DFT results

## hexagonal MgLi₃B₄ (space group No. 187)
r²SCAN results
logarithmic moment ω_log of the Eliashberg spectral function at the r2SCAN level: 51.7 meV
intrinsic London penetration depth calculated with r²SCAN: 47 nm
clean-limit coherence length (r2SCAN): 123 nm
relative spread of the superconducting gap Δ_k across the Fermi surface in r2SCAN: 232 %
λ_ep⟨(ħω)²⟩ with the r²SCAN functional: 2104 meV²

## TlBiTi2O6 (space group R3m)
r²SCAN results
calculated bandgap energy: 1.54 eV

## triclinic Sn₂GaBr₅ (space group No. 2)
r²SCAN results
ΔE_f: -0.75 eV/atom

## monoclinic AlAcSrO₄ (space group No. 12)
r²SCAN results
calculated min. direct gap: 4.07 eV

## rhombohedral LiNaH₂ (space group No. 166)
r²SCAN results
calculated bandgap energy: 4.68 eV

## hexagonal Co₃Ta₂Si (space group No. 194)
r2SCAN+rVV10 results
V_zz(Ta): -3.24 10²¹ V/m²
η_Q(Ta): 0.00
highest ¹⁸¹Ta NQR frequency: 53.26 MHz
¹⁸¹Ta quadrupole coupling constant: 248.55 MHz

## tetragonal AuPt₂La₄ (space group No. 122)
r²SCAN results
magnetic moment per atom: 0.00 μB per atom

## monoclinic Zn₂K₂O₃ (space group No. 14)
r2SCAN+rVV10 results
magnetic moment per atom: 0.00 μB per atom